DFT results

bare TiN(100) surface, surface Ti atom (bonded to 5 N, and to B of the adsorbate; 0.1 Å below the adsorbate-free surface's top heavy atom) beside the adsorbed product of the step BCl3 → BCl2* + Cl*, coverage 0.86 × 10¹⁴ cm⁻² by r2SCAN+rVV10 (remark: the product may have lower forms) -> shortest bond length Ti-N 2.04 Å, longest bond length Ti-N 2.22 Å, bond length Ti-B (to the adsorbate) 2.28 Å